DFT results

Q: What does GFN1-xTB (tight binding) give for BiTe [R-3m] (+2.25% biaxial strain in the (0001) plane, other dimensions held) (remark: doubtful: it relaxed to a cell whose proportions differ from the given one's by over 8%)?
A: The energy relative to the unstrained structure is 25.44 meV per atom and the mean in-plane stress (negative in compression) is 5.768 GPa.

Q: What does DFT-PBEsol give for alpha-quartz SiO2 [P3121] (+2.4% biaxial strain in the (0001) plane)?
A: The energy relative to the unstrained structure is 2.506 meV per atom and the mean in-plane stress (negative in compression) is 1.641 GPa.